Calculated properties

r2SCAN+rVV10 predicts that glassy arsenic-sulfur (30 at.% As and 70 at.% S) (remark: a learned potential made the glass) has a vibrational specific heat (harmonic, T = 100 K) of 0.304 J/g·K, a vibrational specific heat (harmonic, T = 150 K) of 0.389 J/g·K, a vibrational specific heat (harmonic, T = 200 K) of 0.443 J/g·K, a vibrational specific heat (harmonic, T = 250 K) of 0.475 J/g·K, a vibrational specific heat (harmonic, T = 300 K) of 0.496 J/g·K and a vibrational specific heat (harmonic, T = 400 K) of 0.520 J/g·K.

r2SCAN+rVV10 predicts that melt-quenched amorphous As17Sb13Se70 (remark: a learned potential made the glass) has a vibrational specific heat (harmonic, T = 500 K) of 0.293 J/g·K and a vibrational specific heat (harmonic, T = 600 K) of 0.294 J/g·K.